First-principles data

| crystal | case | method | remark | transition-state energy above the adsorbed reactants [eV] | transition state energy E_TS referenced to the non-interacting reactants [eV] | reverse barrier from the adsorbed products [eV] |
|---|---|---|---|---|---|---|
| hydroxylated α-cristobalite SiO₂(101) (single silanols, 4.9 OH/nm²) | reaction O-AlCl2* + H2O2 → O-AlCl(OOH)* + HCl (co-reactant's ligand exchange; following O-H* + AlCl3 → O-AlCl2* + HCl; the grafted Al is bonded to one O and one OH of the surface), cell area 1.63 nm² | r²SCAN+rVV10 | this method missed its lab check on barriers; a higher saddle may lie on the way | 1.25 | 0.23 | 0.48 |